crystal & symmetry & case & functional & remark & result & experiment \\
\hline
GaO3Sb & Pcca, #54 & - & DFT-HSE06 & - & calculated direct gap E_g,dir 2.706 eV & - \\
Pb3S3SeZn & R3m, #160 & - & sX-LDA & - & calculated direct gap E_g,dir 0.638 eV & - \\
Cd2SeTe & I-42d, #122 & - & DFT-r2SCAN & - & calculated direct gap E_g,dir 1.024 eV & - \\
F6In2Zr & P-3m1, #164 & - & vdW-DF3-opt2 & - & calculated direct gap E_g,dir 3.822 eV & - \\
LiYAuIn & F-43m & - & HSEsol & - & calculated direct gap E_g,dir 1.268 eV & - \\
AuGaS2 & I-42d, #122 & - & DFT-HSE06 & - & calculated direct gap E_g,dir 1.002 eV & - \\
silver iodide & Cmme, #67 & - & SCAN0 & - & calculated direct gap E_g,dir 4.195 eV & AgI (wurtzite, P63mc): band gap = 2.8 eV (300 K) \\
Ag4O3S3 & P1, #1 & biaxial ε_∥ = +1%, (100) plane & evGW0@r²SCAN & doubtful & calculated direct gap E_g,dir 0.576 eV & - \\
Cd2SSe & R3m & - & r²SCANh+SOC & - & calculated direct gap E_g,dir 1.573 eV & - \\
AsK2Li4Sb & Pmm2, #25 & - & HISS & - & calculated direct gap E_g,dir 1.555 eV; directionally averaged hole effective mass (harmonic mean) 0.402 m_e; G_H 12.65 GPa; E_VRH 31.23 GPa; Poisson's ratio (Voigt–Reuss–Hill average) 0.235; longitudinal wave velocity of the polycrystalline aggregate 3.845 km s⁻¹ & - \\
Al2Cd2Se5 & P-3m1, #164 & at the lattice parameters of Mg2Al2Se5 & HSE06+D3 & - & calculated direct gap E_g,dir 1.527 eV & - \\
wurtzite AlN & P63mc & - & WC & - & calculated direct gap E_g,dir 4.183 eV & band gap = 6.2 eV (2H, 300 K) \\